Relaxed structures from a DFT study of EtOH adsorbed on bare WC(0001), ending in W

They can include metastable forms and reference structures, such as a clean host or a free molecule. Learned potentials proposed many of the starting structures, and made any amorphous part.

A slab (C38H6OW48), relaxed in r2SCAN+rVV10 with the first 36 atoms held:
93
Lattice="10.0706 0 0 -5.0353 8.7213 0 0 0 29" pbc="T T F"
W 0 0 5
W 5.035 0 5
W 2.518 1.454 5
W 7.553 1.454 5
W 0 2.907 5
W 5.035 2.907 5
W -2.518 4.361 5
W 2.518 4.361 5
W 0 5.814 5
W 5.035 5.814 5
W -2.518 7.268 5
W 2.518 7.268 5
C 1.679 0 6.416
C 6.714 0 6.416
C -0.839 1.454 6.416
C 4.196 1.454 6.416
C 1.679 2.907 6.416
C 6.714 2.907 6.416
C -0.839 4.361 6.416
C 4.196 4.361 6.416
C -3.357 5.814 6.416
C 1.679 5.814 6.416
C -0.839 7.268 6.416
C 4.196 7.268 6.416
W 0 0 7.833
W 5.035 0 7.833
W 2.518 1.454 7.833
W 7.553 1.454 7.833
W 0 2.907 7.833
W 5.035 2.907 7.833
W -2.518 4.361 7.833
W 2.518 4.361 7.833
W 0 5.814 7.833
W 5.035 5.814 7.833
W -2.518 7.268 7.833
W 2.518 7.268 7.833
C 1.679 0 9.253
C 6.714 0.001 9.253
C -0.84 1.455 9.253
C 4.197 1.454 9.253
C 1.679 2.908 9.253
C 6.715 2.909 9.255
C -0.84 4.361 9.255
C 4.197 4.361 9.253
C -3.356 5.814 9.254
C 1.678 5.815 9.253
C -0.84 7.267 9.253
C 4.197 7.269 9.253
W -0.001 0.001 10.67
W 2.518 1.453 10.67
W 7.553 1.456 10.672
W -0.002 2.909 10.672
W 5.038 2.908 10.672
W -2.518 4.361 10.675
W 2.519 4.361 10.669
W -0.002 5.813 10.672
W 5.037 5.814 10.671
W -2.517 7.266 10.671
W 2.517 7.268 10.67
W -0.001 8.72 10.669
C 4.196 1.45 12.101
C 9.229 1.454 12.103
C 1.68 2.906 12.1
C 6.722 2.92 12.114
C -0.855 4.358 12.117
C 4.197 4.359 12.101
C 1.676 5.812 12.102
C 6.72 5.8 12.112
C -0.842 7.264 12.104
C 4.195 7.268 12.101
C -3.359 8.718 12.102
C 1.676 8.719 12.101
W -0.002 0.002 13.459
W 7.546 1.443 13.457
W 2.516 1.453 13.461
W 0.014 2.904 13.454
W 5.028 2.895 13.456
W 2.521 4.359 13.458
W 7.546 4.364 13.528
W 0.015 5.814 13.458
W 5.027 5.824 13.454
W -2.525 7.279 13.455
W 2.517 7.267 13.461
W 0 8.719 13.458
O -2.43 4.384 15.776
H -1.802 3.673 15.978
H 5.918 3.393 16.392
H 5.891 5.164 16.425
C 6.496 4.287 16.66
C 6.948 4.267 18.098
H 7.562 3.388 18.306
H -2.548 5.162 18.337
H 6.077 4.226 18.754

A slab (C38H6OW48), relaxed in r2SCAN+rVV10 with the first 36 atoms held:
93
Lattice="10.0706 0 0 -5.0353 8.7213 0 0 0 29" pbc="T T F"
W 0 0 5
W 5.035 0 5
W 2.518 1.454 5
W 7.553 1.454 5
W 0 2.907 5
W 5.035 2.907 5
W -2.518 4.361 5
W 2.518 4.361 5
W 0 5.814 5
W 5.035 5.814 5
W -2.518 7.268 5
W 2.518 7.268 5
C 1.679 0 6.416
C 6.714 0 6.416
C -0.839 1.454 6.416
C 4.196 1.454 6.416
C 1.679 2.907 6.416
C 6.714 2.907 6.416
C -0.839 4.361 6.416
C 4.196 4.361 6.416
C -3.357 5.814 6.416
C 1.679 5.814 6.416
C -0.839 7.268 6.416
C 4.196 7.268 6.416
W 0 0 7.833
W 5.035 0 7.833
W 2.518 1.454 7.833
W 7.553 1.454 7.833
W 0 2.907 7.833
W 5.035 2.907 7.833
W -2.518 4.361 7.833
W 2.518 4.361 7.833
W 0 5.814 7.833
W 5.035 5.814 7.833
W -2.518 7.268 7.833
W 2.518 7.268 7.833
C 1.678 0 9.253
C 6.715 0.001 9.252
C -0.839 1.454 9.253
C 4.196 1.454 9.253
C 1.679 2.908 9.253
C 6.713 2.909 9.253
C -0.839 4.361 9.253
C 4.197 4.362 9.255
C -3.358 5.815 9.254
C 1.68 5.815 9.253
C -0.839 7.268 9.253
C 4.197 7.268 9.254
W 5.035 0 10.67
W 2.517 1.453 10.67
W 7.553 1.455 10.67
W 0 2.907 10.671
W 5.035 2.91 10.672
W 2.52 4.362 10.673
W 7.551 4.362 10.672
W 0.001 5.814 10.669
W 5.035 5.815 10.675
W -2.52 7.267 10.672
W 2.52 7.267 10.671
W -5.035 8.72 10.672
C 4.193 1.45 12.099
C 9.229 1.451 12.103
C 1.678 2.906 12.102
C 6.711 2.908 12.103
C -0.838 4.36 12.101
C 4.204 4.372 12.118
C 1.68 5.812 12.103
C 6.696 5.812 12.114
C -0.839 7.264 12.101
C 4.202 7.254 12.111
C -3.359 8.718 12.103
C 1.678 8.72 12.1
W 5.035 0 13.46
W 10.064 0.006 13.459
W 2.518 1.452 13.458
W 7.549 1.455 13.458
W -0.001 2.906 13.461
W 5.029 2.894 13.455
W 2.511 4.348 13.459
W -2.506 4.359 13.455
W 0.002 5.812 13.458
W 5.034 5.828 13.527
W -2.503 7.267 13.455
W 2.51 7.277 13.453
O 5.013 5.748 15.803
H 5.264 4.819 15.918
H 5.032 8.485 16.038
H -3.275 6.732 16.245
C 5.808 6.576 16.699
C 5.096 7.875 16.948
H 4.081 7.708 17.31
H 5.934 6.013 17.627
H -4.419 8.459 17.683

A slab (C38H6OW48), relaxed in r2SCAN+rVV10 with the first 36 atoms held:
93
Lattice="10.0706 0 0 -5.0353 8.7213 0 0 0 29" pbc="T T F"
W 0 0 5
W 5.035 0 5
W 2.518 1.454 5
W 7.553 1.454 5
W 0 2.907 5
W 5.035 2.907 5
W -2.518 4.361 5
W 2.518 4.361 5
W 0 5.814 5
W 5.035 5.814 5
W -2.518 7.268 5
W 2.518 7.268 5
C 1.679 0 6.416
C 6.714 0 6.416
C -0.839 1.454 6.416
C 4.196 1.454 6.416
C 1.679 2.907 6.416
C 6.714 2.907 6.416
C -0.839 4.361 6.416
C 4.196 4.361 6.416
C -3.357 5.814 6.416
C 1.679 5.814 6.416
C -0.839 7.268 6.416
C 4.196 7.268 6.416
W 0 0 7.833
W 5.035 0 7.833
W 2.518 1.454 7.833
W 7.553 1.454 7.833
W 0 2.907 7.833
W 5.035 2.907 7.833
W -2.518 4.361 7.833
W 2.518 4.361 7.833
W 0 5.814 7.833
W 5.035 5.814 7.833
W -2.518 7.268 7.833
W 2.518 7.268 7.833
C 1.68 0.001 9.253
C 6.712 0 9.254
C -0.84 1.454 9.253
C 4.197 1.453 9.255
C 1.679 2.908 9.253
C 6.713 2.907 9.253
C -0.839 4.361 9.253
C 4.196 4.361 9.253
C -3.356 5.815 9.253
C 1.678 5.816 9.253
C -0.838 7.269 9.254
C 4.196 7.269 9.253
W 0.001 0.001 10.669
W 5.036 0 10.675
W 2.52 1.453 10.672
W 7.551 1.452 10.672
W -0.001 2.907 10.671
W 5.035 2.905 10.673
W -2.518 4.36 10.67
W 2.517 4.362 10.669
W 0 5.816 10.672
W 5.036 5.814 10.67
W -2.516 7.269 10.671
W 2.516 7.269 10.671
C 4.203 1.438 12.119
C 9.228 1.451 12.103
C 1.676 2.908 12.1
C 6.712 2.902 12.103
C -0.841 4.36 12.103
C 4.194 4.361 12.1
C 1.677 5.814 12.102
C 6.713 5.812 12.1
C -0.833 7.278 12.113
C 4.196 7.268 12.101
C -3.357 8.72 12.102
C 1.663 8.719 12.112
W 0.002 0 13.459
W 2.507 1.468 13.455
W 7.561 1.451 13.458
W -0.001 2.906 13.461
W 5.029 2.921 13.456
W 2.518 4.361 13.458
W 7.55 4.36 13.458
W -0.004 5.805 13.459
W 5.035 5.814 13.461
W -2.525 7.259 13.453
W 2.53 7.266 13.455
W 0.002 8.71 13.528
O 4.992 0.076 15.815
H 4.653 0.982 15.888
H 0.118 6.091 16.043
H -1.779 7.715 16.219
C -0.812 7.93 16.694
C -0.034 6.675 16.96
H 0.95 6.898 17.373
H -0.993 8.487 17.616
H -0.586 6.041 17.657

A slab (C38H6OW48), relaxed in r2SCAN+rVV10 with the first 36 atoms held:
93
Lattice="10.0706 0 0 -5.0353 8.7213 0 0 0 29" pbc="T T F"
W 0 0 5
W 5.035 0 5
W 2.518 1.454 5
W 7.553 1.454 5
W 0 2.907 5
W 5.035 2.907 5
W -2.518 4.361 5
W 2.518 4.361 5
W 0 5.814 5
W 5.035 5.814 5
W -2.518 7.268 5
W 2.518 7.268 5
C 1.679 0 6.416
C 6.714 0 6.416
C -0.839 1.454 6.416
C 4.196 1.454 6.416
C 1.679 2.907 6.416
C 6.714 2.907 6.416
C -0.839 4.361 6.416
C 4.196 4.361 6.416
C -3.357 5.814 6.416
C 1.679 5.814 6.416
C -0.839 7.268 6.416
C 4.196 7.268 6.416
W 0 0 7.833
W 5.035 0 7.833
W 2.518 1.454 7.833
W 7.553 1.454 7.833
W 0 2.907 7.833
W 5.035 2.907 7.833
W -2.518 4.361 7.833
W 2.518 4.361 7.833
W 0 5.814 7.833
W 5.035 5.814 7.833
W -2.518 7.268 7.833
W 2.518 7.268 7.833
C 1.679 0 9.253
C 6.714 0.001 9.253
C -0.84 1.455 9.253
C 4.197 1.454 9.253
C 1.679 2.908 9.253
C 6.715 2.909 9.255
C -0.84 4.361 9.254
C 4.197 4.361 9.253
C -3.356 5.814 9.255
C 1.679 5.814 9.253
C -0.84 7.268 9.253
C 4.197 7.269 9.253
W 0 0.002 10.669
W 2.518 1.454 10.67
W 7.553 1.456 10.672
W -0.002 2.909 10.671
W 5.038 2.908 10.672
W -2.517 4.361 10.675
W 2.519 4.361 10.67
W -0.002 5.813 10.671
W 5.038 5.814 10.672
W -2.518 7.265 10.672
W 2.517 7.268 10.67
W -0.001 8.72 10.669
C 4.195 1.45 12.101
C 9.229 1.454 12.101
C 1.678 2.906 12.101
C 6.721 2.92 12.114
C -0.854 4.359 12.112
C 4.198 4.359 12.103
C 1.676 5.811 12.102
C 6.719 5.799 12.117
C -0.842 7.264 12.104
C 4.194 7.269 12.1
C -3.358 8.718 12.102
C 1.676 8.719 12.101
W 10.067 0.002 13.458
W 7.546 1.441 13.456
W 2.517 1.452 13.461
W 0.012 2.905 13.454
W 5.03 2.896 13.457
W -2.512 4.357 13.528
W 2.52 4.36 13.46
W 0.013 5.813 13.455
W 5.025 5.825 13.454
W -2.526 7.28 13.458
W 2.518 7.266 13.461
W -0.002 8.72 13.458
O -2.539 4.449 15.777
H 6.601 4.633 15.98
H 7.542 2.462 16.394
H -0.983 3.328 16.419
C 8.026 3.41 16.66
C 7.79 3.793 18.098
H 6.723 3.884 18.313
H -1.792 4.739 18.334
H 8.195 3.019 18.752

A slab (C38H6OW48), relaxed in rev-vdW-DF2 with the first 36 atoms held:
93
Lattice="10.1008 0 0 -5.0504 8.7475 0 0 0 29.087" pbc="T T F"
W 0 0 5.015
W 5.05 0 5.015
W 2.526 1.458 5.015
W 7.576 1.458 5.015
W 0 2.916 5.015
W 5.05 2.916 5.015
W -2.526 4.374 5.015
W 2.526 4.374 5.015
W 0 5.831 5.015
W 5.05 5.831 5.015
W -2.526 7.29 5.015
W 2.526 7.29 5.015
C 1.684 0 6.435
C 6.734 0 6.435
C -0.842 1.458 6.435
C 4.209 1.458 6.435
C 1.684 2.916 6.435
C 6.734 2.916 6.435
C -0.841 4.374 6.435
C 4.209 4.374 6.435
C -3.367 5.831 6.435
C 1.684 5.831 6.435
C -0.842 7.29 6.435
C 4.209 7.29 6.435
W 0 0 7.857
W 5.05 0 7.857
W 2.526 1.458 7.857
W 7.576 1.458 7.857
W 0 2.916 7.857
W 5.05 2.916 7.857
W -2.526 4.374 7.857
W 2.526 4.374 7.857
W 0 5.831 7.857
W 5.05 5.831 7.857
W -2.526 7.29 7.857
W 2.526 7.29 7.857
C 1.683 0 9.281
C 6.734 0.001 9.281
C -0.842 1.459 9.281
C 4.209 1.458 9.281
C 1.684 2.917 9.281
C 6.734 2.917 9.282
C -0.843 4.374 9.283
C 4.21 4.374 9.281
C -3.366 5.831 9.282
C 1.683 5.832 9.281
C -0.842 7.289 9.281
C 4.209 7.29 9.281
W 0 0.001 10.702
W 2.525 1.457 10.702
W 7.575 1.46 10.704
W -0.002 2.917 10.705
W 5.053 2.917 10.705
W -2.525 4.374 10.707
W 2.527 4.374 10.702
W -0.002 5.83 10.705
W 5.052 5.831 10.704
W -2.525 7.287 10.704
W 2.525 7.29 10.703
W -0.001 8.746 10.702
C 4.208 1.454 12.138
C 9.257 1.459 12.14
C 1.686 2.915 12.136
C 4.211 4.373 12.138
C 1.682 5.829 12.139
C 6.74 5.817 12.149
C -0.844 7.285 12.141
C 4.208 7.29 12.138
C -3.368 8.744 12.139
C 1.681 8.745 12.137
C 6.742 2.929 12.151
C -0.858 4.371 12.154
W -0.001 0.002 13.499
W 7.569 1.446 13.495
W 2.524 1.457 13.5
W 0.015 2.912 13.494
W 5.042 2.903 13.496
W 2.528 4.372 13.497
W 0.015 5.832 13.498
W 5.042 5.841 13.494
W -2.531 7.3 13.496
W 2.525 7.289 13.5
W 0 8.744 13.497
W 7.568 4.376 13.564
O -2.422 4.349 15.826
H -1.77 3.627 15.965
H 5.959 3.272 16.338
H 5.91 5.041 16.558
C 6.531 4.146 16.703
C 6.983 3.973 18.135
H 7.609 3.074 18.249
H -2.546 4.847 18.477
H 6.105 3.853 18.785

A slab (C38H6OW48), relaxed in vdW-DF2 with the first 36 atoms held:
93
Lattice="10.3133 0 0 -5.1566 8.9315 0 0 0 29.6989" pbc="T T F"
W 0 0 5.12
W 5.156 0 5.12
W 2.579 1.489 5.12
W 7.735 1.489 5.12
W 0 2.977 5.12
W 5.156 2.977 5.12
W -2.579 4.466 5.12
W 2.579 4.466 5.12
W 0 5.954 5.12
W 5.156 5.954 5.12
W -2.579 7.443 5.12
W 2.579 7.443 5.12
C 1.719 0 6.571
C 6.876 0 6.571
C -0.859 1.489 6.571
C 4.297 1.489 6.571
C 1.719 2.977 6.571
C 6.876 2.977 6.571
C -0.859 4.466 6.571
C 4.297 4.466 6.571
C -3.438 5.954 6.571
C 1.72 5.954 6.571
C -0.859 7.443 6.571
C 4.297 7.443 6.571
W 0 0 8.022
W 5.156 0 8.022
W 2.579 1.489 8.022
W 7.735 1.489 8.022
W 0 2.977 8.022
W 5.156 2.977 8.022
W -2.579 4.466 8.022
W 2.579 4.466 8.022
W 0 5.954 8.022
W 5.156 5.954 8.022
W -2.579 7.443 8.022
W 2.579 7.443 8.022
C 1.719 0 9.473
C 6.876 0.001 9.473
C -0.86 1.49 9.474
C 4.298 1.489 9.473
C 1.719 2.978 9.473
C 6.876 2.979 9.476
C -0.861 4.466 9.476
C 4.298 4.466 9.473
C -3.437 5.954 9.475
C 1.719 5.955 9.473
C -0.86 7.442 9.473
C 4.298 7.444 9.473
W 0 0.001 10.922
W 2.579 1.488 10.922
W 7.735 1.492 10.925
W -0.002 2.979 10.925
W 5.159 2.979 10.925
W -2.578 4.466 10.93
W 2.58 4.466 10.921
W -0.003 5.953 10.925
W 5.159 5.953 10.924
W -2.578 7.44 10.924
W 2.578 7.443 10.922
W 0 8.931 10.921
C 4.297 1.485 12.385
C 9.451 1.489 12.388
C 1.721 2.976 12.384
C 6.884 2.991 12.401
C -0.875 4.463 12.404
C 4.298 4.464 12.386
C 6.882 5.939 12.399
C 1.717 5.952 12.386
C -0.862 7.439 12.388
C 4.296 7.443 12.386
C -3.439 8.928 12.386
C 1.717 8.93 12.385
W -0.002 0.002 13.775
W 2.578 1.488 13.776
W 7.729 1.476 13.773
W 0.017 2.973 13.77
W 5.147 2.965 13.772
W 2.582 4.464 13.774
W 7.726 4.468 13.844
W 0.018 5.955 13.773
W 5.147 5.964 13.77
W 2.578 7.443 13.777
W -2.585 7.456 13.771
W 0 8.929 13.773
O -2.425 4.504 16.192
H -1.734 3.841 16.384
H 6.094 5.161 16.921
H 6.276 3.398 16.971
C 6.777 4.35 17.166
C 7.306 4.449 18.592
H 8.01 3.641 18.809
H -2.508 5.404 18.756
H 6.473 4.364 19.294
